| Formula | Method | Remark | Activation barrier from the adsorbed reactant [eV] | Energy of the transition state relative to the gas-phase reactant [eV] |
|---|---|---|---|---|
| the reaction NH3* → NH2* + H* on Ir(111) | rev-vdW-DF2 | this method missed its lab check | 1.32 | 0.01 |